First-principles data

formula	space group	functional	result
LaP2Rh	R-3m, No. 166	r²SCAN	avg. Bader vol. (La) 20.5 Å³; avg. Bader vol. (Rh) 16.8 Å³; avg. Bader vol. (P) 18.8 Å³
LaIn2GaBr6	R3	r2SCAN+rVV10	avg. Bader vol. (La) 22.2 Å³; avg. Bader vol. (In) 34.4 Å³; avg. Bader vol. (Ga) 25.4 Å³; avg. Bader vol. (Br) 39.9 Å³
Ag4InLa5	P4/mmm, No. 123	r²SCAN	avg. Bader vol. (La) 25.3 Å³; avg. Bader vol. (Ag) 30.6 Å³; avg. Bader vol. (In) 35.2 Å³
Cu3HfSc2	Cmmm, No. 65	r²SCAN	avg. Bader vol. (Sc) 11.5 Å³; avg. Bader vol. (Hf) 15.4 Å³; avg. Bader vol. (Cu) 21.0 Å³
AuGeSi	Amm2, No. 38	r²SCAN	avg. Bader vol. (Au) 27.8 Å³; avg. Bader vol. (Ge) 20.7 Å³; avg. Bader vol. (Si) 15.9 Å³
In2LaYZn2	P-3m1, No. 164	r²SCAN	avg. Bader vol. (La) 25.7 Å³; avg. Bader vol. (Y) 17.0 Å³; avg. Bader vol. (Zn) 21.6 Å³; avg. Bader vol. (In) 30.0 Å³
InIr2La2	Immm, No. 71	r²SCAN	avg. Bader vol. (La) 21.9 Å³; avg. Bader vol. (Ir) 26.2 Å³; avg. Bader vol. (In) 22.4 Å³
Al7Mg6	R-3m, No. 166	r²SCAN	avg. Bader vol. (Mg) 8.9 Å³; avg. Bader vol. (Al) 27.3 Å³
NbVW6	P4/mmm, No. 123	r²SCAN	avg. Bader vol. (Nb) 13.2 Å³; avg. Bader vol. (V) 10.2 Å³; avg. Bader vol. (W) 17.1 Å³
Sc6Ni2Ga	Immm	r²SCAN	avg. Bader vol. (Sc) 15.1 Å³; avg. Bader vol. (Ni) 25.3 Å³; avg. Bader vol. (Ga) 35.2 Å³
GaHSSi2	R3m, No. 160	r2SCAN+rVV10	avg. Bader vol. (Ga) 15.5 Å³; avg. Bader vol. (Si) 18.8 Å³; avg. Bader vol. (H) 13.1 Å³; avg. Bader vol. (S) 30.2 Å³
NNi4Pd	C2/c, No. 15	r²SCAN	avg. Bader vol. (Ni) 10.3 Å³; avg. Bader vol. (Pd) 15.4 Å³; avg. Bader vol. (N) 7.4 Å³
AlMg3Pd2Y3	P-62m, No. 189	r²SCAN	avg. Bader vol. (Y) 17.9 Å³; avg. Bader vol. (Mg) 8.4 Å³; avg. Bader vol. (Pd) 38.7 Å³; avg. Bader vol. (Al) 45.0 Å³
Sc6FeRu5	Immm	r²SCAN	avg. Bader vol. (Sc) 10.2 Å³; avg. Bader vol. (Fe) 19.0 Å³; avg. Bader vol. (Ru) 23.4 Å³
HoLiO8W2	P2/c, No. 13	r²SCAN	avg. Bader vol. (Li) 3.4 Å³; avg. Bader vol. (Ho) 12.9 Å³; avg. Bader vol. (W) 9.0 Å³; avg. Bader vol. (O) 13.7 Å³
BiSn	C2/m, No. 12	r2SCAN+rVV10	avg. Bader vol. (Sn) 28.4 Å³; avg. Bader vol. (Bi) 32.4 Å³
Hf3Cu2Zn7	R-3m	r²SCAN	avg. Bader vol. (Hf) 16.4 Å³; avg. Bader vol. (Cu) 14.4 Å³; avg. Bader vol. (Zn) 14.9 Å³
MnSe4V2	C2/m, No. 12	r²SCAN	avg. Bader vol. (Mn) 12.1 Å³; avg. Bader vol. (V) 10.6 Å³; avg. Bader vol. (Se) 26.9 Å³
Sc3Au2Zn9	Immm	r²SCAN	avg. Bader vol. (Sc) 12.1 Å³; avg. Bader vol. (Au) 22.6 Å³; avg. Bader vol. (Zn) 16.8 Å³
TaFe3B2	P6/mmm	r²SCAN	avg. Bader vol. (Ta) 13.4 Å³; avg. Bader vol. (Fe) 10.2 Å³; avg. Bader vol. (B) 8.7 Å³
Ag3Br2F6Ge	C2/m, No. 12	r²SCAN	avg. Bader vol. (Ag) 18.7 Å³; avg. Bader vol. (Ge) 5.5 Å³; avg. Bader vol. (Br) 28.0 Å³; avg. Bader vol. (F) 14.0 Å³
Co2CuNi	P4mm, No. 99	r²SCAN	avg. Bader vol. (Co) 10.8 Å³; avg. Bader vol. (Ni) 11.0 Å³; avg. Bader vol. (Cu) 11.2 Å³
Au3GeNa	Pa-3, No. 205	r²SCAN	avg. Bader vol. (Na) 8.6 Å³; avg. Bader vol. (Au) 23.2 Å³; avg. Bader vol. (Ge) 15.7 Å³
B2Mo2Rh	Immm, No. 71	r²SCAN	avg. Bader vol. (Mo) 12.8 Å³; avg. Bader vol. (Rh) 14.3 Å³; avg. Bader vol. (B) 7.9 Å³
MoV9	C2/m, No. 12	r²SCAN	avg. Bader vol. (V) 13.0 Å³; avg. Bader vol. (Mo) 19.5 Å³
La2Zn2Sn3	Cmcm	r²SCAN	avg. Bader vol. (La) 24.6 Å³; avg. Bader vol. (Zn) 18.6 Å³; avg. Bader vol. (Sn) 31.8 Å³
Np2Mo3Si4	P21/c	r²SCAN	avg. Bader vol. (Np) 19.4 Å³; avg. Bader vol. (Mo) 16.3 Å³; avg. Bader vol. (Si) 16.3 Å³
CuNi3S8	R-3, No. 148	r²SCAN	avg. Bader vol. (Cu) 10.8 Å³; avg. Bader vol. (Ni) 10.3 Å³; avg. Bader vol. (S) 18.0 Å³
Al4BaPd2Y	Amm2, No. 38	r²SCAN	avg. Bader vol. (Ba) 25.9 Å³; avg. Bader vol. (Y) 18.9 Å³; avg. Bader vol. (Pd) 32.6 Å³; avg. Bader vol. (Al) 16.1 Å³
PdNF	P-1	r2SCAN+rVV10	avg. Bader vol. (Pd) 16.4 Å³; avg. Bader vol. (N) 10.9 Å³; avg. Bader vol. (F) 13.5 Å³
Na5O4Tl	Pbca, No. 61	r²SCAN	avg. Bader vol. (Na) 9.3 Å³; avg. Bader vol. (Tl) 23.1 Å³; avg. Bader vol. (O) 21.2 Å³
CuInPoSe	I212121	r2SCAN+rVV10	avg. Bader vol. (Cu) 17.0 Å³; avg. Bader vol. (In) 24.4 Å³; avg. Bader vol. (Po) 40.3 Å³; avg. Bader vol. (Se) 31.6 Å³